First-principles data

## BaF2 [Fm-3m], fluorite-type structure, in tension along [110], other stresses relaxed
r2SCAN results
E (small strain): 68 GPa

## transition state for diffusion of H into the TiN(100) surface, the most weakly bound atom of an adsorbed layer of 9.8 H atoms/nm² (7 per cell), with the others left on the surface, between its most stable site on the surface and that up to 2.15 Å deep
rev-vdW-DF2 results
remark: the saddle leads to a state with another adatom moved
largest shift in a host atom's position caused by all hydrogen atoms in the cell: 0.42 Å
total strain energy of the substrate in the simulation cell, arising from all its H atoms: 1.65 eV

## InAs(110), clean surface, band of the symmetric C-H stretch of CH3 bonded to Si (3 modes per cell) at the reacting site after the step SiMe3(NMe2) → SiMe3* + NMe2*, 1.6 nm² cell
PBEsol results
remark: not checked against measurements; the product may have lower forms
IR intensity per cell with the field normal to the surface: 2.5 km/mol

## amorphous ternary oxide containing indium and gallium in a mole ratio of 1 to 5, O atom (bonded to 3 Ga; 3.85 Å from the defect) at an O vacancy (charge +2; the missing O was bonded to 3 Ga; nearest metals Ga at 1.9 Å, Ga at 1.9 Å, Ga at 2.0 Å, Ga at 3.5 Å and Ga at 3.6 Å)
LAK on r2SCAN geometries results
remark: such values missed their lab check; a learned potential made the glass
¹⁷O quadrupole coupling constant (C_Q): 4.41 MHz